Calculated properties

## calcium aluminum oxide (CaAl2O4) (space group P2_1/m), Te_Ca, 1-in-4 replacement
hybrid DFT (HSE06) results
remark: doubtful: the result may have an error that comes from the set-up or the analysis
mean distance from the doped site to its 7 nearest neighbours: 2.531 Å

## La-Hf-Bi compound La3HfBi5 (space group P6_3/mcm), Pb_Bi (7-fold site), dopant: Pb, 5%
DFT (r2SCAN) results
remark: doubtful: differences from other cells or methods may come from unequal k-meshes, smearings or other settings
mean distance from the doped site to its 7 nearest neighbours: 3.322 Å